DFT results

Task: estimate the r2SCAN ΔSCF result for the titanium-phosphorus pair (Ti_Si–P_Si) in beta-silicon nitride in P6₃/m, #176 (charge +1, atom: P with 4 N at 1.62 to 1.67 Å, part of the defect) (remark: such values missed their lab check, which had only other elements).
Answer: P 2p core-level binding energy shift relative to substitutional P on the Si site in charge state +1 -0.22 eV, P 2p BE shift due to initial-state effects, relative to the P-on-Si defect at q = +1 -0.20 eV and final-state contribution to the P 2p core-level shift relative to P on the Si site in charge state +1 -0.02 eV

Task: estimate the PBEsol ΔSCF on r2SCAN geometries result for the silicon-nitrogen pair (Si_In–N_P) in InP (indium phosphide) (charge +1, atom: P with 1 Si at 2.34 Å and 3 In at 2.61 to 2.66 Å, 2.3 Å from the defect) (remark: such values missed their lab check, which had only other elements; one k-point can split like atoms by about 0.3 eV).
Answer: P 2p core-level binding energy shift from the defect-free crystal 0.53 eV

Task: estimate the HSE06 ΔSCF on r2SCAN geometries result for the phosphorus-indium pair (P_Te–In_Cd) in CdTe (cadmium telluride) (charge 0, atom: P with 1 In at 2.51 Å and 3 Cd at 2.55 Å, part of the defect) (remark: such values missed their lab check, which had only other elements).
Answer: P 2p core-level binding energy shift relative to substitutional P on the Te site in charge state -1 0.68 eV

Q: What does r2SCAN ΔSCF give for P on Si's site next to Si on Hf's site in HfSiO4 in I41/amd (charge -1, atom: P with 4 O at 1.50 to 1.56 Å, part of the defect) (remark: such values missed their lab check, which had only other elements)?
A: The P 2p core-level binding energy shift relative to substitutional P on the Si site in charge state +1 is -1.11 eV, the P 2p BE shift due to initial-state effects, relative to the P-on-Si defect at q = +1 is -1.08 eV and the final-state contribution to the P 2p core-level shift relative to P on the Si site in charge state +1 is -0.03 eV.